Calculated properties

compound & symmetry & method & result \\
\hline
Bi$_6$ZnP$_2$O$_{14}$F$_2$ & C2/c & r²SCAN & occupation n_6s per Bi atom 1.8; centre of gravity of the occupied Bi 6s states with respect to the top of the valence band -8.07 eV; occupation n_6p per Bi atom 1.3; centre of gravity of the occupied Bi 6p states with respect to the top of the valence band -3.32 eV; occupation n_3d per Zn atom 9.9; centre of gravity of the occupied Zn 3d states with respect to the top of the valence band -4.14 eV \\
K$_2$MoBr$_4$F$_2$ & Fmmm & r²SCAN+U+rVV10 & occupation n_2p per F atom 5.5; centre of gravity of the occupied F 2p states with respect to the top of the valence band -4.06 eV \\
Rh4In3Sn & I4/mmm & r²SCAN & occupation n_4d per Rh atom 8.5; occupied Rh 4d band center relative to the Fermi level -2.64 eV; occupation n_5s per In atom 1.0; occupied In 5s band center relative to the Fermi level -7.13 eV; occupation n_5p per In atom 2.0; occupied In 5p band center relative to the Fermi level -4.36 eV \\
Cu6NbWTe8 & P-4m2 & r²SCAN+rVV10 & occupation n_3d per Cu atom 9.7; occupied Cu 3d band center relative to the Fermi level -3.71 eV; occupation n_4d per Nb atom 4.4; occupied Nb 4d band center relative to the Fermi level -3.62 eV; occupation n_5d per W atom 5.2; occupied W 5d band center relative to the Fermi level -3.66 eV \\
Fr$_3$PbHg$_2$F$_9$ & P-3m1 & r²SCAN & occupation n_6s per Pb atom 1.8; centre of gravity of the occupied Pb 6s states with respect to the top of the valence band -5.23 eV; occupation n_6p per Pb atom 0.7; centre of gravity of the occupied Pb 6p states with respect to the top of the valence band -4.31 eV; occupation n_5d per Hg atom 9.9; centre of gravity of the occupied Hg 5d states with respect to the top of the valence band -4.89 eV \\
YPt$_4$In$_6$ & I-42m & r²SCAN & occupation n_5p per In atom 2.0; occupied In 5p band center relative to the Fermi level -3.28 eV \\
LaRh$_2$Zn$_4$ & P4$_2$/mnm & r²SCAN & occupation n_5d per La atom 2.4; occupied La 5d band center relative to the Fermi level -2.82 eV; occupation n_4f per La atom 0.2; occupied La 4f band center relative to the Fermi level -1.76 eV; occupation n_4d per Rh atom 8.7; occupied Rh 4d band center relative to the Fermi level -2.23 eV \\
pyrochlore ytterbium stannate & - & r²SCAN & occupation n_5p per Sn atom 0.9; centre of gravity of the occupied Sn 5p states with respect to the top of the valence band -3.84 eV; occupation n_2p per O atom 5.0; centre of gravity of the occupied O 2p states with respect to the top of the valence band -2.33 eV \\
YbAgAuSi$_2$ & I-4m2 & r²SCAN & occupation n_5d per Yb atom 2.0; occupied Yb 5d band center relative to the Fermi level -4.03 eV; occupation n_4f per Yb atom 13.7; occupied Yb 4f band center relative to the Fermi level -0.33 eV; occupation n_4d per Ag atom 9.7; occupied Ag 4d band center relative to the Fermi level -5.71 eV \\
BaPt$_4$Ge$_{12}$ & Im-3 & r²SCAN & occupation n_4p per Ge atom 2.6; occupied Ge 4p band center relative to the Fermi level -3.12 eV \\
RbNa$_2$LiH$_4$ & Cmcm & r²SCAN & occupation n_4p per Rb atom 6.0; centre of gravity of the occupied Rb 4p states with respect to the top of the valence band -10.41 eV; occupation n_1s per H atom 1.6; centre of gravity of the occupied H 1s states with respect to the top of the valence band -0.93 eV \\
Nb$_6$RhSn & Pm-3 & r²SCAN & occupation n_4d per Nb atom 4.3; occupied Nb 4d band center relative to the Fermi level -2.20 eV; occupation n_4d per Rh atom 8.1; occupied Rh 4d band center relative to the Fermi level -3.21 eV; occupation n_5s per Sn atom 1.2; occupied Sn 5s band center relative to the Fermi level -8.82 eV \\
Sm$_{10}$Au$_3$As$_8$O$_{10}$ & I4/m & r²SCAN & occupation n_5d per Sm atom 1.4; occupied Sm 5d band center relative to the Fermi level -4.73 eV; occupation n_5d per Au atom 9.5; occupied Au 5d band center relative to the Fermi level -5.53 eV; occupation n_4s per As atom 1.7; occupied As 4s band center relative to the Fermi level -11.12 eV \\
Mn5SnO8 & C2 & r²SCAN+U & occupation n_3d per Mn atom 5.1; centre of gravity of the occupied Mn 3d states with respect to the top of the valence band -3.40 eV; occupation n_5s per Sn atom 0.7; centre of gravity of the occupied Sn 5s states with respect to the top of the valence band -8.24 eV; occupation n_5p per Sn atom 1.0; centre of gravity of the occupied Sn 5p states with respect to the top of the valence band -5.85 eV \\
BaSn$_2$P$_2$ & P4$_2$mc & r²SCAN+rVV10 & occupation n_5p per Ba atom 6.0; centre of gravity of the occupied Ba 5p states with respect to the top of the valence band -13.62 eV; occupation n_5s per Sn atom 1.3; centre of gravity of the occupied Sn 5s states with respect to the top of the valence band -7.66 eV; occupation n_5p per Sn atom 2.5; occupation n_3p per P atom 4.1 \\
ScCu$_4$Ga$_2$ & R-3m & r²SCAN & occupation n_4p per Ga atom 2.8; occupied Ga 4p band center relative to the Fermi level -3.07 eV \\